Simulation summary

According to DFT-r2SCAN, Co5Ni3 [Cmmm] has a ρ of 9.18 g cm⁻³, an energy above the lowest-energy combination of other phases of 20 meV per atom, a cohesive energy Ec of 4.70 eV per atom and a DOS at EF of 0.85 per eV per atom.